Simulation summary

Task: estimate the r2SCAN result for YNi2B2 (C2/c).
Answer: ⟨V_Bader⟩(Y) 14.2 Å³, ⟨V_Bader⟩(Ni) 13.2 Å³ and ⟨V_Bader⟩(B) 9.7 Å³

Q: What does r2SCAN+rVV10 give for Ag2 Hg1 I2 Se1 (Cmc2₁)?
A: The ⟨V_Bader⟩(Ag) is 24.5 Å³, the ⟨V_Bader⟩(Hg) is 26.7 Å³, the ⟨V_Bader⟩(Se) is 29.4 Å³ and the ⟨V_Bader⟩(I) is 42.8 Å³.

Q: What does r2SCAN give for Au2 La2 Y3 (C2/m)?
A: The ⟨V_Bader⟩(La) is 31.7 Å³, the ⟨V_Bader⟩(Y) is 23.3 Å³ and the ⟨V_Bader⟩(Au) is 37.6 Å³.

Q: What does r2SCAN give for Ce2ONSe (P3m1)?
A: The ⟨V_Bader⟩(Ce) is 18.2 Å³, the ⟨V_Bader⟩(O) is 13.4 Å³, the ⟨V_Bader⟩(N) is 15.8 Å³ and the ⟨V_Bader⟩(Se) is 30.3 Å³.